Simulation summary

## LiBaBi (space group P-6m2, No. 187)
r2SCAN+rVV10 results
formation enthalpy: -0.98 eV per atom

## Pt3Si5P (space group Imm2, No. 44)
r²SCAN results
formation enthalpy: -0.34 eV per atom

## ThSe2 (space group P4/n, No. 85)
rev-vdW-DF2 results
formation enthalpy: -1.78 eV per atom

## SrCa2Rh (space group Cmcm, No. 63)
r²SCAN results
formation enthalpy: -0.26 eV per atom

## CsTaB2O6 (space group Pmn2_1, No. 31)
r2SCAN+rVV10 results
formation enthalpy: -2.82 eV per atom

## ZrMoTc2 (space group Fm-3m, No. 225)
GGA-PBEsol results
formation enthalpy: -0.21 eV per atom

## Ba3AsI3 (space group Pm-3m)
r2SCAN+rVV10 results
formation enthalpy: -1.83 eV per atom

## Sc2RuTe2 (space group I-42d, No. 122)
r²SCAN results
formation enthalpy: -0.99 eV per atom